DFT results

Formula  Case  Functional  Remark  Shortest lattice parameter of the pseudocubic cell [angstrom]  Intermediate pseudocubic lattice parameter [angstrom]  max(apc, bpc, cpc) [angstrom]
tetragonal (P42/nmc) Hf0.25Zr0.75O2 with Sc on 12.5% of the cation sites and compensating vacancies on 3.12% of the O sites  stress-free, one quasi-random Zr21Hf7Sc4O62 cell  DFT (LDA)  not checked against measurements  5.015  5.018  5.058
tetragonal (P42/nmc) ZrO2 co-doped with Y on 3.12% and Gd on 3.12% of the cation sites, with compensating vacancies on 1.56% of the O sites  stress-free, one quasi-random Zr30YGdO63 cell  DFT-PBEsol  not checked against measurements  5.086  5.094  5.161
Mg-substituted m-phase Hf0.5Zr0.5O2 (P21/c) with a Mg cation fraction of 6.25% and a compensating O-vacancy fraction of 3.12%  clamped to the polar phase's (111) plane at -2% biaxial strain, in its own lowest orientation, one quasi-random Hf15Zr15Mg2O62 cell  DFT (r2SCAN)  not checked against measurements; the monoclinic phase is strongly distorted  5.066  5.151  5.321
antipolar orthorhombic Pbca ZrO2 with a scandium cation fraction of 12.5% and a compensating oxygen-vacancy concentration of 3.12% of O sites  clamped to the polar phase's (001) plane at -2% biaxial strain, in its own lowest orientation, one quasi-random Zr28Sc4O62 cell  DFT (r2SCAN)  not checked against measurements  4.972  5.146  5.258
tetragonal (P42/nmc) HfO2 with Mg on 3.12% of the cation sites and Mo on 3.12% of the cation sites  stress-free, one quasi-random Hf30MgMoO64 cell  DFT-PBEsol  not checked against measurements  5.049  5.052  5.172
O-deficient orthorhombic Pca2_1 ZrO2 with uncompensated vacancies on 1.56% of the O sites  clamped to the polar phase's (111) plane at +2% biaxial strain, in its own lowest orientation, Zr32O63 cell  DFT (LDA)  not checked against measurements  5.055  5.059  5.254
ZrO2:Sc,W (12.5 and 6.25 cat%, respectively) in the monoclinic P21/c phase  stress-free, one quasi-random Zr26Sc4W2O64 cell  r²SCAN+rVV10  not checked against measurements  5.102  5.210  5.260
antipolar orthorhombic Pbca Hf0.5Zr0.5O2 with a gallium cation fraction of 12.5% and a compensating oxygen-vacancy concentration of 3.12% of O sites  clamped to the polar phase's (001) plane at +2% biaxial strain, in its own lowest orientation, one quasi-random Hf14Zr14Ga4O62 cell  r²SCAN+rVV10  not checked against measurements  4.900  5.115  5.356
monoclinic (P21/c) HfO2 with Eu on 18.8% of the cation sites and compensating vacancies on 4.69% of the O sites  stress-free, one quasi-random Hf26Eu6O61 cell  DFT (LDA)  not checked against measurements  5.145  5.169  5.273
antipolar orthorhombic (Pbca) HfO2 with Se on 3.12% of the anion sites  stress-free, Hf32O62Se2 cell  DFT-PBEsol  not checked against measurements  5.038  5.075  5.261
antipolar orthorhombic (Pbca) Hf0.5Zr0.5O2 with Ba on 6.25% of the cation sites and W on 6.25% of the cation sites  stress-free, one quasi-random Hf14Zr14Ba2W2O64 cell  r²SCAN+rVV10  not checked against measurements  5.067  5.118  5.260
antipolar Pbca-Hf0.5Zr0.5O2 with 12.5% of the host cations replaced by cerium  clamped to the polar phase's (001) plane at 0% biaxial strain, in its own lowest orientation, one quasi-random Hf14Zr14Ce4O64 cell  DFT-PBEsol  not checked against measurements  5.071  5.087  5.277